Simulation summary

Compound & Space group & Case & Functional & Elastic constant C33 [GPa] & Elastic constant C44 [GPa] & Poisson's ratio (Hill average) & Longitudinal speed of sound in a polycrystal [km/s] & Transverse speed of sound in a polycrystal [km/s] & Elastic Debye temperature [K] \\
\hline
CaPd5 & P6/mmm & - & PBEsol & 268.3 & 58.87 & 0.308 & 4.907 & 2.586 & 331.7 \\
epsilon-TiH2 & I4/mmm & at 6 GPa & PBEsol & 195.6 & 28.43 & 0.412 & 7.256 & 2.811 & 503.3 \\